compound; case; functional; remark; net growth per cycle (GPC) of Mo at 400 °C [atoms/nm²]
thermal ALD of Mo on Mo(110) from MoOF4, then (CH3)2NNH2; doses: 10 Pa for 2 s then 100 Pa for 10 s, with 5 s purges; a mean-field microkinetic model on RPBE//rev-vdW-DF2 (worse than guessing on published processes); "this model missed its lab check; saturation is unsure, as dense layers rebuild the surface; etching; that may be false, as this functional puts deposition too far uphill; etching may be this functional's error"; -0.81